Calculated properties

crystal  system  functional  remark  d_min(Si–H) [Å]  largest bonded Si–H distance [Å]  Si–N bond length [Å]  Si–Si bond distance to the substrate surface [Å]  Si–Ti(surf) bond length [Å]  vertical position with respect to the top non-H surface atom prior to adsorption [Å]
bare C54-phase TiSi2(001)  Si atom (in H7NSi3; bonded to 2 H and N, and to Si and Ti of the surface) of reacted trisilylamine (split into H8NSi3 (on Si and Ti) and H (on Si and Ti)), coverage 0.64 per nm²  r2SCAN+rVV10  the thin slab distorts; the surface is metastable, as it has a lower form; other products may be lower  1.49  1.57  1.76  2.32  2.72  1.8